Simulation summary

## Ir1 P1 Te1 (No. 29)
r²SCAN+D3(BJ) results
theoretical widest gap near the Fermi level: 0.909 eV
theoretical gap between filled and empty levels: 0.909 eV

## wadsleyite (Mg₂SiO₄) (No. 74), Mn_{Mg} (site 1 of 3), site fraction 1/8
HSE06 hybrid DFT results
theoretical widest gap near the Fermi level: 4.395 eV
theoretical gap between filled and empty levels: 4.395 eV
net spin moment of the cell: 5 μB
largest spin moment on one atom: 4.364 μB
lab value: undoped Mg2SiO4 (forsterite, Pnma): band gap = 8.4 eV (single crystal)

## O2 Si1 (No. 15), vanadium-on-Si substitution (site 2 of 2), site fraction 1/18
r2SCAN meta-GGA results
remark: doubtful
theoretical widest gap near the Fermi level: 3.006 eV
lab value: undoped O2 Si1 (phase not stated): band gap = 9.0 eV (300 K)

## Ga2PSb (I-42d), As substituting for P, 1 in 10
SCAN+rVV10 results
theoretical widest gap near the Fermi level: 0.856 eV
theoretical gap between filled and empty levels: 0.856 eV

## rutile GeO2 (P42/mnm)
HISS results
theoretical widest gap near the Fermi level: 5.407 eV
theoretical gap between filled and empty levels: 5.407 eV
lab value: band gap = 4.68 eV (rutile)

## Al3 As2 Ga3 P4 (No. 8), neutral Va_{Ga} (site 3 of 3), supercell of 36 atoms
TM results
remark: doubtful: the moment doesn't fit the electron count, so bands are partly filled on this k-mesh
theoretical widest gap near the Fermi level: 1.167 eV
theoretical gap between filled and empty levels: 0.000 eV

## half-Heusler TiPtGe (F-43m), Bi substituting for Pt, 12.5% Bi
DFT (PBEsol) results
remark: doubtful: the moment doesn't fit the electron count, so bands are partly filled on this k-mesh
theoretical widest gap near the Fermi level: 0.247 eV
theoretical gap between filled and empty levels: 0.000 eV

## Cd1 O4 Si1 Zn1 (No. 8), neutral Va_{Zn} (6-fold site), supercell of 28 atoms
BLYP+D3 results
theoretical widest gap near the Fermi level: 1.343 eV
theoretical gap between filled and empty levels: 0.000 eV